When free carriers (electrons) in Ag₂HgSnTe₂Se₂ (No. 5) is calculated with r2SCAN + SOC (remark: The undoped crystal's own electrons and holes change the coefficient by 10 μV/K or more up to 10¹⁸ per cm³ at 300 K, up to 10¹⁹ at 600 K and up to 10¹⁹ at 900 K, and the second set's often at heavier doping and lower temperature too. Those values hang on the gap, and on giving electrons and holes the same relaxation time. r2SCAN usually makes a gap too narrow. HSE06 gives these bands a gap of 0.32 eV), the Seebeck coefficient at 300 K (doping 1e+18 per cm³) is -124 μV/K, the Seebeck coefficient at 300 K (doping 1e+19 per cm³) is -64 μV/K and the Seebeck coefficient at 300 K (doping 1e+20 per cm³) is -56 μV/K.
When holes in the valence band of Ca$_5$(BO$_3$)$_3$F (Cm, #8) is calculated with r2SCAN + SOC, the Seebeck coefficient at 300 K (doping 1e+18 per cm³) is 707 μV/K, the Seebeck coefficient at 300 K (doping 1e+19 per cm³) is 509 μV/K, the Seebeck coefficient at 300 K (doping 1e+20 per cm³) is 313 μV/K and the Seebeck coefficient at 300 K (doping 1e+21 per cm³) is 126 μV/K.
When holes in Mo2Se3S (P3m1) is calculated with HSE06 + SOC, the Seebeck coefficient at 300 K (doping 1e+18 per cm³) is 474 μV/K, the Seebeck coefficient at 300 K (doping 1e+19 per cm³) is 279 μV/K, the Seebeck coefficient at 300 K (doping 1e+20 per cm³) is 111 μV/K and the Seebeck coefficient at 300 K (doping 1e+21 per cm³) is 33 μV/K.
We ran r2SCAN + SOC on holes in the valence band of Ba$_5$As$_2$OS (Cmc2$_1$, #36) (remark: The undoped crystal's own electrons and holes change the coefficient by 10 μV/K or more up to 10¹⁸ per cm³ at 900 K, and the second set's often at heavier doping and lower temperature too. Those values hang on the gap, and on giving electrons and holes the same relaxation time. r2SCAN usually makes a gap too narrow. HSE06 gives these bands a gap of 1.12 eV) and found that its Seebeck coefficient at 300 K (doping 1e+18 per cm³) is 419 μV/K, its Seebeck coefficient at 300 K (doping 1e+19 per cm³) is 227 μV/K, its Seebeck coefficient at 300 K (doping 1e+20 per cm³) is 78 μV/K and its Seebeck coefficient at 300 K (doping 1e+21 per cm³) is 20 μV/K.
When holes in the valence band of Sr$_2$MgTeO$_6$ (C2/m, #12) is calculated with HSE06 + SOC, the Seebeck coefficient at 300 K (doping 1e+18 per cm³) is 708 μV/K, the Seebeck coefficient at 300 K (doping 1e+19 per cm³) is 510 μV/K, the Seebeck coefficient at 300 K (doping 1e+20 per cm³) is 314 μV/K and the Seebeck coefficient at 300 K (doping 1e+21 per cm³) is 135 μV/K.
When electrons in C16H16N2O10Zn (P1) is calculated with r2SCAN + SOC, the Seebeck coefficient at 300 K (doping 1e+18 per cm³) is -618 μV/K, the Seebeck coefficient at 300 K (doping 1e+19 per cm³) is -420 μV/K, the Seebeck coefficient at 300 K (doping 1e+20 per cm³) is -228 μV/K and the Seebeck coefficient at 300 K (doping 1e+21 per cm³) is -65 μV/K.
When conduction electrons in Cd$_3$BeTe$_4$ (I$\bar{4}$2m, #121) is calculated with HSE06 + SOC, the Seebeck coefficient at 300 K (doping 1e+18 per cm³) is -236 μV/K, the Seebeck coefficient at 300 K (doping 1e+19 per cm³) is -83 μV/K and the Seebeck coefficient at 300 K (doping 1e+20 per cm³) is -24 μV/K.
We ran r2SCAN + SOC on holes in the valence band of Ba$_2$Zr$_3$O$_8$ (C2/m, #12) and found that its Seebeck coefficient at 300 K (doping 1e+18 per cm³) is 761 μV/K, its Seebeck coefficient at 300 K (doping 1e+19 per cm³) is 562 μV/K, its Seebeck coefficient at 300 K (doping 1e+20 per cm³) is 365 μV/K and its Seebeck coefficient at 300 K (doping 1e+21 per cm³) is 174 μV/K.
We ran HSE06 + SOC on holes in the valence band of Ag$_3$PTe$_4$ (Pmn2$_1$, #31) and found that its Seebeck coefficient at 300 K (doping 1e+18 per cm³) is 352 μV/K, its Seebeck coefficient at 300 K (doping 1e+19 per cm³) is 177 μV/K, its Seebeck coefficient at 300 K (doping 1e+20 per cm³) is 59 μV/K and its Seebeck coefficient at 300 K (doping 1e+21 per cm³) is 46 μV/K.
We ran HSE06 + SOC on holes in the valence band of Li$_3$BS$_3$ (lithium orthothioborate) (Pnma, #62) and found that its Seebeck coefficient at 300 K (doping 1e+18 per cm³) is 640 μV/K, its Seebeck coefficient at 300 K (doping 1e+19 per cm³) is 442 μV/K, its Seebeck coefficient at 300 K (doping 1e+20 per cm³) is 252 μV/K and its Seebeck coefficient at 300 K (doping 1e+21 per cm³) is 101 μV/K.
We ran HSE06 + SOC on holes in the valence band of CsHSi$_2$O$_5$ (Pnma, #62) (remark: The holes are so heavy that they may hop rather than move in bands, which the calculation assumes) and found that its Seebeck coefficient at 300 K (doping 1e+18 per cm³) is 743 μV/K, its Seebeck coefficient at 300 K (doping 1e+19 per cm³) is 545 μV/K, its Seebeck coefficient at 300 K (doping 1e+20 per cm³) is 346 μV/K and its Seebeck coefficient at 300 K (doping 1e+21 per cm³) is 146 μV/K.
We ran HSE06 + SOC on holes in the valence band of BaPt$_4$As$_6$ (C2/c, #15) and found that its Seebeck coefficient at 300 K (doping 1e+18 per cm³) is 449 μV/K, its Seebeck coefficient at 300 K (doping 1e+19 per cm³) is 260 μV/K, its Seebeck coefficient at 300 K (doping 1e+20 per cm³) is 124 μV/K and its Seebeck coefficient at 300 K (doping 1e+21 per cm³) is 32 μV/K.